Compound; Symmetry; Theory; a-axis length [Å]; c-axis length [Å]; Calculated density [g cm⁻³]; Average distance from each atom to its closest neighbor [Å]; min. Ru–1NN distance [Å]; Longest Ru–neighbour distance in the first coordination sphere [Å]
RuZrMo4N6; #156; GGA-PBE; 2.907; 17.05; 8.788; 2.155; 2.079; 2.257